First-principles data

r²SCAN+D3(BJ)-ATM+SOC run on Sn3AuSr3 (space group P-1, no. 2), neutral Au antisite on the Sn site (Au_Sn) (next to 2 Sn), 28-atom supercell finished: DOS within ~0.4 eV of E_F = 0.384 states/eV per atom
MS-B86bl run on Mg3ScNi4 (space group P4/mmm), neutral Ni vacancy (next to 8 Mg and 6 Ni), 32-atom cell (remark: doubtful: the average over energy may be far from the value at the Fermi level itself, and can even change the other way) finished: DOS within ~0.4 eV of E_F = 0.533 states/eV per atom
PBEsol run on AlGaPd2Mg4 (space group P-6m2, no. 187), Pt at the Pd position (Pt_Pd) (next to 3 Al and 8 Mg), 1 out of 8 (remark: doubtful) finished: DOS within ~0.4 eV of E_F = 0.276 states/eV per atom
r²SCAN+SOC run on PdPt14Ru (space group P4/mmm, no. 123), neutral vacant Pt site (Va_Pt) (site 1 of 5), 32-atom supercell finished: DOS within ~0.4 eV of E_F = 1.304 states/eV per atom
r²SCAN run on Sn4Ga2In5 (space group C2/m, no. 12), neutral vacant Sn site (Va_Sn) (8-fold site), 33-atom supercell finished: DOS within ~0.4 eV of E_F = 0.448 states/eV per atom
r²SCAN run on AlCu2Ti (space group Fm-3m, no. 225), Cr at the Ti position (Cr_Ti), 1 out of 8 finished: DOS within ~0.4 eV of E_F = 0.409 states/eV per atom, spin polarization P close to the Fermi level = 14.93 %, net μ_spin per cell = 3.535 μB, max. atomic spin moment m_s = 3.519 μB
LDA run on ordered Mg0.75Zn0.25La (space group P4/mmm, no. 123), neutral vacant La site (Va_La) (8-fold site), 32-atom supercell finished: DOS within ~0.4 eV of E_F = 1.036 states/eV per atom
OFR2 run on NbW2S4Te2 (space group P1), neutral Te vacancy (site 2 of 2), 36-atom cell finished: DOS within ~0.4 eV of E_F = 0.391 states/eV per atom
HSE06 run on V4NbZr (space group F-43m, no. 216) finished: DOS within ~0.4 eV of E_F = 1.218 states/eV per atom
r²SCAN+rVV10 run on 1T-TaS2, Ru at the Ta position (Ru_Ta), doped with 25% ruthenium finished: DOS within ~0.4 eV of E_F = 0.285 states/eV per atom
MS0 run on TiSi4TaC6 (space group P3m1, no. 156), neutral vacant Ti site (Va_Ti), 48-atom supercell finished: DOS within ~0.4 eV of E_F = 0.213 states/eV per atom
HSE06 run on Ti2Rh (space group I4/mmm), Nb substituting for Ti, 10% Nb finished: DOS within ~0.4 eV of E_F = 0.337 states/eV per atom
SOGGA run on NiLaO3 (space group R-3c, no. 167) finished: DOS within ~0.4 eV of E_F = 0.398 states/eV per atom, spin polarization P close to the Fermi level = -10.86 %, max. atomic spin moment m_s = 0.188 μB
PBEsol+U run on Zn3RuCa2 (space group R-3m, no. 166), Eu at the Ca position (Eu_Ca), 1 out of 8 finished: DOS within ~0.4 eV of E_F = 0.521 states/eV per atom, spin polarization P close to the Fermi level = 1.79 %, net μ_spin per cell = 7.228 μB, max. atomic spin moment m_s = 6.729 μB
LDA run on Bi2SnZn (space group I-42d, no. 122), Pb at the Sn position (Pb_Sn), 1 out of 8 finished: DOS within ~0.4 eV of E_F = 0.164 states/eV per atom
HSE06 run on Ag5Pd2La4 (space group P2/m, no. 10) finished: DOS within ~0.4 eV of E_F = 0.564 states/eV per atom
rVV10 run on 1T-NbS2 (space group P-3m1, no. 164), Ta at the Nb position (Ta_Nb), 1 out of 9 finished: DOS within ~0.4 eV of E_F = 0.529 states/eV per atom
r²SCAN run on CrTi2Hf2N4 (space group Cm, no. 8) finished: DOS within ~0.4 eV of E_F = 0.404 states/eV per atom, spin polarization P close to the Fermi level = -8.35 %, max. atomic spin moment m_s = 2.098 μB
r²SCAN run on Au4Y3Si4 (space group Immm, no. 71) finished: DOS within ~0.4 eV of E_F = 0.329 states/eV per atom
LDA run on AlRu2Nb (space group Fm-3m, no. 225) finished: DOS within ~0.4 eV of E_F = 0.130 states/eV per atom
r²SCAN run on Ni2Ir (space group I4/mmm, no. 139), Pt at the Ir position (Pt_Ir), doped with 11.1% platinum finished: DOS within ~0.4 eV of E_F = 1.601 states/eV per atom
PBEsol run on RePuB2 (space group Pnma, no. 62), neutral Re antisite on the Pu site (Re_Pu), 32-atom supercell finished: DOS within ~0.4 eV of E_F = 1.196 states/eV per atom, spin polarization P close to the Fermi level = 9.54 %, net μ_spin per cell = 4.149 μB, max. atomic spin moment m_s = 3.992 μB
HSE12 run on Nb16Hf2C15 (space group P1, no. 1), distant dopant pair finished: DOS within ~0.4 eV of E_F = 0.239 states/eV per atom
SG4 run on CoRh4V4 (space group I4/mmm, no. 139), Au at the Rh position (Au_Rh), 1 out of 12 finished: DOS within ~0.4 eV of E_F = 1.118 states/eV per atom
PBEsol run on BiRh4Mg5 (space group P4/mmm, no. 123) finished: DOS within ~0.4 eV of E_F = 0.558 states/eV per atom
vdW-DF-C09 run on Ti2Si3 (space group P6_3/mmc, no. 194), W at the Ti position (W_Ti), 1 out of 16 finished: DOS within ~0.4 eV of E_F = 0.574 states/eV per atom
r²SCAN+SOC run on Al3PdAg (space group P3m1, no. 156) finished: DOS within ~0.4 eV of E_F = 0.188 states/eV per atom
OFR2 run on Pd2Pt5Nb (space group I4/mmm, no. 139), neutral Nb antisite on the Pd site (Nb_Pd), 32-atom supercell finished: DOS within ~0.4 eV of E_F = 0.778 states/eV per atom
HSE06 run on Cu2LuO4 (space group I4_1/a, no. 88), Zn at the Cu position (Zn_Cu), 1 out of 8 finished: DOS within ~0.4 eV of E_F = 0.000 states/eV per atom, net μ_spin per cell = 3 μB, max. atomic spin moment m_s = 0.710 μB
r²SCAN+rVV10 run on RhNb (space group P4/mmm, no. 123), Na at the Nb position (Na_Nb), 1 out of 16 finished: DOS within ~0.4 eV of E_F = 0.826 states/eV per atom
PBEsol run on ordered Ta0.5Nb0.5C (space group P4/nmm, no. 129), Ti at the Nb position (Ti_Nb), 1 out of 8 finished: DOS within ~0.4 eV of E_F = 0.334 states/eV per atom
PBEsol run on RhCaSb2 (space group R3m, no. 160), Bi at the Sb position (Bi_Sb) (site 2 of 2), 1 out of 16 finished: DOS within ~0.4 eV of E_F = 0.425 states/eV per atom